monoclinic Rb$_6$GaAlO$_6$ (Cm), -2.4% biaxial strain in the (001) plane by MACE-MPA-0 (machine-learned potential) -> ΔE vs. the undeformed cell 3.159 meV atom⁻¹, mean in-plane stress σ$_∥$ (positive = tensile) -0.999 GPa
hexagonal Sr$_3$PbV$_2$O$_9$ (P-62c) by DFT (r2SCAN) -> net magnetization 0.0 μB/atom